1. double perovskite Sr₂IrCuO₆, (100)-oriented surface, 5.3 Å thick film: PBEsol+SOC (remark: not the ground state) magnetic moment 0.00 μB per atom
2. Pb7SeTe6 (space group I4/mmm), neutral Te vacancy (site 3 of 3), 28-atom cell: HSE06 hybrid DFT computed widest gap near the Fermi level 0.614 eV, computed gap between filled and empty levels 0.614 eV
3. Sc₄GeAs₂Se (space group P2/m), point defect Ti_Sc (next to 3 As, 1 Ge and 2 Se), 25% Ti doping: HSE12s density of states within about 0.4 eV of the Fermi level 0.259 states/eV per atom
4. Mg₂SeTe (space group R3̄m), (112̄0)-oriented surface, 10.0 Å thick film: DFT-LDA surface energy 0.82 J/m²
5. Rb2CaZn2S4 (space group C2/m), (010) surface, 5.9 Å film: DFT (PBEsol) surface energy 0.64 J/m²
6. double perovskite Ba₂FeWO₆ (space group Fm3̄m), point defect Au_Fe, 1 of 4 replaced: r2SCAN+rVV10 net spin moment of the cell 12.64 μB, largest spin moment on one atom 3.804 μB
7. V₄In₂CN (space group P3̄m1): r2SCAN meta-GGA computed band gap 0.00 eV
8. β-selenious anhydride, vanadium-for-Se substitution (site 2 of 2), 1 of 8 replaced: DFT-LDA (remark: doubtful: it includes the strain energy of another functional's geometry) substitution energy -3.93 eV
9. Y₂AuCuSi₂ (space group P6̄m2), (112̄0)-oriented surface, 4.2 Å thick film: HSE12 (remark: doubtful: this k-mesh is coarse for a metal) electron affinity 3.36 eV
10. Cs₂CdS₂ (space group Ibam), point defect Cu_Cd, 1 of 6 replaced: r2SCAN+D4 net spin moment of the cell 1 μB, largest spin moment on one atom 0.423 μB
11. BaAgAl₃ (space group I4mm), point defect V_Al⁰ (4-fold site), vs. pure elements, 25 atoms/cell: DFT (PBEsol) formation energy 1.21 eV
12. Ta₂NbO₆ (space group P4₂/mnm), (001)-oriented surface, 13.0 Å thick film: HSE06 hybrid DFT (remark: doubtful: it includes the strain energy of another functional's geometry) surface energy 1.91 J/m²